uncovered (0001) face of ruthenium, N atom (bonded to 3 Ru of the surface) of adsorbed atomic N, surface coverage 0.99 nm⁻²
functional: r²SCAN ΔSCF on r²SCAN+rVV10 geometries
remark: not checked against measurements
work-function-corrected N 1s binding energy shift vs. N with 3 bonded H neighbours in NH<sub>3</sub> vapour (Φ of the adsorbate-free surface added): -3.48 eV
nitrogen 1s chemical shift (initial-state part, relative to nitrogen bonded to 3 H in NH<sub>3</sub> vapour, after adding the work function of the surface without adsorbates): 2.37 eV
relaxation contribution to the N 1s chemical shift relative to N bonded to 3 H in the free NH<sub>3</sub> molecule, after addition of the adsorbate-free substrate's work function: -5.85 eV

α-cristobalite SiO2(101) with 4.9 single silanols per nm², N atom (in Br2H2HfN; bonded to 2 H and Hf; accepting an H bond from O) of the adsorbed product of the step O-HfBr3* + NH3 → O-HfBr2(NH2)* + HBr (earlier: HfBr4 binds at O-H and loses Br as HBr), coverage 0.61 per nm²
functional: r²SCAN ΔSCF on r²SCAN+rVV10 geometries
remark: not checked against measurements; the product may have lower forms
ΔE<sub>B</sub>(N 1s) relative to N bound to 3 H in NH<sub>3</sub>(g): -1.63 eV
initial-state contribution to the N 1s core-level shift relative to N bonded to 3 H in gas-phase NH<sub>3</sub>: 0.66 eV
N 1s final-state shift (screening part only) vs. N bonded to 3 H in NH<sub>3</sub>(g): -2.29 eV

Mo(110), with half a layer of O in threefold hollows (2×1), N atom (bonded to 2 C and Sn; one of 2 alike) of intact adsorbed Sn(NMe2)4, coverage 0.89 per nm²
functional: PBEsol ΔSCF on r²SCAN+rVV10 geometries
remark: not checked against measurements; the hole is probably overscreened in this small cell
Fermi-referenced nitrogen 1s binding energy plus the adsorbate-free surface's work function, minus the 1s binding energy of nitrogen bonded to 2 C and Sn in gaseous Sn(NMe2)4: -0.36 eV

bare TiN(100), N atom (bonded to N, and to Ti of the surface) of intact adsorbed N2, coverage 0.86 per nm²
functional: r²SCAN ΔSCF on r²SCAN+rVV10 geometries
remark: not checked against measurements
N 1s core-electron binding energy shift (ΔCEBE) from N-bound N in N<sub>2</sub> vapor, vacuum-referenced by adding the adsorbate-free surface's work function: -6.94 eV
initial-state contribution to the N 1s core-level shift relative to N bonded to N in gas-phase N<sub>2</sub> (work function of the adsorbate-free surface added): -0.34 eV
final-state relaxation contribution to the N 1s chemical shift referenced to N bonded to N in the free N<sub>2</sub> molecule with the pre-adsorption surface work function added: -6.60 eV

amorphous InGaZnO<sub>4</sub> surface with OH at an areal density of 6.9 nm⁻², N atom (in C8H25N4Zr; bonded to H, 2 C and Zr) of reacted Zr(NMe2)4 (turned into C8H25N4Zr (with H from the slab, on Ga and O)), surface coverage 0.86 nm⁻²
functional: PBEsol ΔSCF on r²SCAN+rVV10 geometries
remark: not checked against measurements; one small patch, and a learned potential made the glass; the surface is metastable, as it has a lower form; other products may be lower
N 1s CLS (reference: N coordinated to 2 C and 1 Zr in a free Zr(NMe2)4 molecule): 1.83 eV

beta-Si<sub>3</sub>N<sub>4</sub>, (C<sub>Si</sub> + C<sub>Si</sub>) complex, charge -2, atom: N with 2 C at 1.45 Å and 1 Si at 1.79 Å, 1.5 Å from the defect
functional: r²SCAN ΔSCF
remark: such values missed their lab check
N 1s core-level shift relative to the same site in the perfect crystal: -0.12 eV
N 1s binding energy minus its site-averaged value in the defect-free lattice: -0.02 eV
initial-state N 1s binding-energy shift with respect to the corresponding site in the pristine crystal: 0.08 eV
core-hole screening component of the nitrogen 1s XPS chemical shift vs. the same crystallographic site in the defect-free crystal: -0.20 eV

diamond cubic Si (Fd-3m), N on Si's site next to interstitial Ni, charge +1, atom: N with 3 Si at 1.88 to 1.93 Å and 1 Ni at 1.93 Å, part of the defect
functional: HSE06 ΔSCF on r²SCAN geometries
remark: such values missed their lab check; one k-point can split like atoms by about 0.3 eV
N 1s core-level binding energy shift relative to substitutional N on the Si site in charge state -1: 1.58 eV

AlN, Si<sub>Al</sub> defect, charge -1, atom: N with 1 Si at 1.80 Å and 3 Al at 1.86 to 1.98 Å, 1.8 Å from the defect
functional: HSE06 ΔSCF on r²SCAN geometries
remark: such values missed their lab check
N 1s core-electron binding energy shift (ΔCEBE) relative to the pristine lattice: -0.61 eV